First-principles data

ferroelectric NbLiO₃, substitutional B impurity at the Nb site
functional: r2SCAN
d_min(B–O), q = +4: 1.38 Å
off-center displacement of B (charge state +4): 1.49 Å
d_min(B–O), q = +3: 1.38 Å
off-center displacement of B (charge state +3): 1.49 Å
d_min(B–O), q = -2: 1.40 Å
off-center displacement of B (charge state -2): 0.98 Å